EuCuSn2 in Cmcm, No. 63 / r2SCAN / magnetization M 0.0 μ_B/atom
zinc-blende BP in F-43m, No. 216 / AFQMC on cohesion (against r²SCAN) / ΔE_coh (AFQMC − DFT) -0.01 eV per atom